[PET-OMat-S (machine-learned potential)] trigonal TaWTi2C4 (space group P3m1): lowest optical phonon frequency at Γ (imaginary shown as negative) = 78.51 1/cm
[r2SCAN meta-GGA] wurtzite ZnO (space group P6_3mc), -2.4% biaxial strain in the (10-10) plane: lowest optical phonon frequency at Γ (imaginary shown as negative) = 87.98 1/cm
[DFT (PBEsol)] 2H-CuAlO2 (space group P63/mmc): lowest optical phonon frequency at Γ (imaginary shown as negative) = 74.58 1/cm
[r2SCAN meta-GGA] cubic Fr2MoCuI6 (space group Fm-3m) (remark: not the ground state): lowest optical phonon frequency at Γ (imaginary shown as negative) = -35.66 1/cm